Calculated properties

missing oxygen atom in amorphous In-Ga oxide with an In-to-Ga atomic ratio of 2:1, site-averaged value / HISS (remark: a learned potential made the glass; not checked against measurements; some of its traps are shallow in r2SCAN, and may ionise in a larger cell; leaves out sites that trap nothing; at some sites another trap is over 1 eV lower) / transition level below conduction band (+2/0): -0.22 eV